Computed values

| compound | symmetry | method | total magnetic moment per atom [μB/atom] |
|---|---|---|---|
| P2NH3S2 | #1 | PBE+D3 | 0.00 |